Computed values

Within ωB97M-V//ωB97X-D3(BJ), the reaction SeCl₃(g) + e⁻ → SeCl₂⁺(g) + Cl(g) + 2e⁻ (remark: not checked against measurements) is found to have a thermochemical threshold energy at 0 K of 10.25 eV.

Within CCSD(T)//ωB97X-D3(BJ), the gas-phase dissociative ionization e⁻ + Ge(vinyl)2 → Ge(vinyl) + C2H3⁺ + 2 e⁻ (remark: not checked against measurements) is found to have a thermochemical threshold energy at 0 K of 11.87 eV.

dissociative attachment of a free electron to an isolated RhO molecule producing Rh and O⁻ was studied in PBE0-D3(BJ)//ωB97X-D3(BJ) (remark: not checked against measurements; a ground state's spin is unsure; an atom's spin-orbit lowering may be too small), where its thermochemical threshold energy at 0 K equals 2.60 eV.

Within CCSD(T)//ωB97X-D3(BJ), the gas-phase dissociative ionization e⁻ + GeH2MeCl → GeH2Cl⁺ + CH3 + 2 e⁻ (remark: not checked against measurements) is found to have a thermochemical threshold energy at 0 K of 11.38 eV.